Crystal & Space group & Case & Method & Remark & Result \\
\hline
SiO$_{2}$(101)-supported Mg_6 (α-cristobalite phase, 2.4 –OSiMe3 and 2.4 –OH per nm² of surface) & - & unreacted with the surface & r²SCAN+rVV10 & this method missed its lab check; may include a change of the surface itself; an atom lies within the surface; rests on an intact structure that is metastable against reacting with the surface; the flat form isn't level & energy difference between heaped or upright and flat-lying structures (former minus latter) -0.99 eV \\
6-atom Fe cluster on the Ir(111) surface & - & lowest heaped or upright form & r²SCAN+rVV10 & - & shortest Fe-Fe bond length in the cluster 2.40 Å; minimum distance to surface Ir atoms 2.41 Å; net Bader charge of the cluster 2.23 e; net spin magnetisation of the cluster by Hirshfeld partitioning 19.6 μB; E$_{adh}$ (vs. isolated cluster at its as-adsorbed geometry, positive if bound) 15.53 eV \\
the reaction HCHO* → CH2* + O* on Ru(0001) precovered with 1.9 (MeCp) per nm² & - & 1.59 nm² cell & r²SCAN+rVV10//rev-vdW-DF2 & the same calculation in rev-vdW-DF2 missed its lab check on clean surfaces' barriers; the clean surface's cell may differ in width & transition-state energy relative to that on the clean surface, both referenced to the gas phase -0.03 eV \\
hydroxylated m-HfO$_{2}$($\bar{1}$11) slab with 2.3 singly coordinated and 2.3 bridge-bonded OH groups per nm² of surface & - & N atom (in C4H13N2OSn; bonded to 2 C and Sn, and to Hf of the surface) of the adsorbed product of the step O-Sn(NMe2)3* + H2O → O-Sn(NMe2)2(OH)* + HNMe2 (earlier: Sn(NMe2)4 binds at O-H and loses NMe2 as HNMe2), coverage 0.76 per nm² & HSE06 ΔSCF on r²SCAN+rVV10 geometries & its lab check passed, but had no case like this; the product may have lower forms & binding energy E$_{b}$ of the nitrogen 1s level with respect to the vacuum level of the surface without adsorbates (calibrated to one measured line) 403.60 eV \\
reaction Ni(tmeda)Cl2* + AlCl2* → Ni(tmeda)Cl* + AlCl3* on Al-terminated Ni2Al3(10-11) & - & tmeda: tetramethylethylenediamine & rev-vdW-DF2 & - & TS Ni···Cl distance (bond cleavage) 3.29 Å; TS Cl···Al distance (bond formation) 3.35 Å; modulus of the imaginary harmonic frequency of the transition structure on a rigid slab 19 cm^-1; q$_{ads}$(TS), net Bader charge -3.70 e; ZPE correction to the forward barrier -0.01 eV \\
isolated slab with 6 metal-atom layers built from bulk P21/c Hf$_{0.5}$Zr$_{0.5}$O$_{2}$ in the (001) orientation & - & Hf and Zr in alternate planes, 2×1 cell, bare, doped with 1 Ge for Hf per 53 Å² cell, dopants in the outermost cation layer at the face with the lower vacuum level before doping & r²SCAN+rVV10 & not checked against measurements; includes a lasting rearrangement of the host & mean Δ bond vector, doped vs undoped, cation layer 1 from the face with the higher undoped vacuum level 0.01 Å; mean Δ bond vector, doped vs undoped, cation layer 2 from the face with the higher undoped vacuum level 0.02 Å; mean Δ bond vector, doped vs undoped, cation layer 3 from the face with the higher undoped vacuum level 0.03 Å; mean Δ bond vector, doped vs undoped, cation layer 4 from the face with the higher undoped vacuum level 0.07 Å; mean Δ bond vector, doped vs undoped, cation layer 5 from the face with the higher undoped vacuum level 0.22 Å; mean Δ bond vector, doped vs undoped, cation layer 6 from the face with the higher undoped vacuum level 0.52 Å \\
monoclinic InGaZnO$_{4}$ & P2/m, #10 & $\mathrm{Al_{Ga}}$-$\mathrm{V_{Zn}}$ complex, with its cations ordered, net spin 0 μB at charge 0 and 1 μB at charge -1, in a metastable form at charge 0 & r2SCAN & one charge is never the lowest (negative U); may be a broken-symmetry spin state; this method missed its lab check & (−1/0) defect level above the top of the valence band 0.09 eV; (−1/0) defect level below the bottom of the conduction band 1.70 eV \\
amorphous mixed oxide of indium, gallium and zinc in the atomic proportions 3:2:1 & - & O atom (bonded to 1 In, 1 Ga and 2 Zn; 3.88 Å from the defect) at interstitial H (charge +1; as a hydroxyl; nearest metals In at 2.5 Å, Zn at 2.5 Å, Zn at 2.8 Å, In at 2.9 Å and In at 3.0 Å) & HSE06 on r²SCAN geometries & such values missed their lab check; a learned potential made the glass & ¹⁷O QCC (C_Q) -3.68 MHz \\
orthorhombic Si$_{2}$N$_{2}$O & Cmc2$_{1}$, #36 & $\mathrm{F_{O}}$-$\mathrm{O_{N}}$ complex, charge +1, spin 1/2, about C1 symmetry, nucleus: N with 3 Si at 1.71 to 1.74 Å, 1.71 Å from the atom with the most spin & PBEsol on HSE06 geometries & this charge is never the stable one & isotropic part of the nitrogen-14 hyperfine tensor 22.8 MHz; ¹⁴N anisotropic hyperfine constant b (A∥ = a + 2b) 2.29 MHz; e²Qq/h (¹⁴N) -2.08 MHz; net spin within the atom's Voronoi cell 0.047 electrons \\
the gas-phase dissociation SiCl3(hfac) → SiCl2(hfac) + Cl & - & hfac: hexafluoroacetylacetonato & ωB97M-V//ωB97X-D3(BJ) & not checked against measurements & BDE at 0 K 2.48 eV \\
AlN & - & $\mathrm{Sc_{Al}}$-$\mathrm{V_{N}}$ complex, in its lowest form at each charge & HSE06 & not checked against measurements & relaxation volume (charge state -1, electron reservoir at the VBM) 6.1 Å3; relaxation volume in charge state -1 with the Fermi level at the conduction band minimum -0.9 Å3; biaxial strain coefficient of the formation energy ((001) plane, tensile strain positive) in charge state -1, Fermi energy at the valence-band maximum -234 meV/%; lowest slope of formation energy vs. tensile strain among defect orientations, uniaxial stress along [100], charge -1, Fermi level at the valence band maximum -112 meV/%; max ∂E$_{form}$/∂ε for [100] uniaxial stress, tension positive, maximum taken over orientations, charge state q = -1, ε$_{F}$ = VBM -69 meV/% \\
amorphous Si3N4 with 4.3 NH2 and 4.3 NH per nm² & - & etch step (*N)SiF3 + HCl(g) → *NH + SiClF3(g) (HCl breaking the last Si-N back bond; once the site has reacted with 2 HF), at the Si that starts bonded to F at 1.58, F at 1.58, F at 1.58 and N at 1.67 Å, whose 1.67 Å bond breaks, 1.16 nm² cell & RPBE//r²SCAN+rVV10 & not checked against measurements; a proton is already shared or passed in the adsorbed state; one patch of a glass that a learned potential made; one site of one small amorphous model; the surface is metastable, as it has a lower form & adsorption energy ΔE$_{ads}$ of the unreacted species (more negative = more strongly bound) -0.53 eV \\